1. clean W(110) surface, surface W atom (bonded to 10 W, and to 2 C of the adsorbate; 0.1 Å above the adsorbate-free surface's top heavy atom; one of 2 alike) beside intact adsorbed benzene, coverage 0.88 × 10¹⁴ cm⁻²: r²SCAN on r²SCAN+rVV10 geometries W Bader charge (ground state) 0.32 e, q_Bader(W) with the core hole (hole charge included) -0.28 e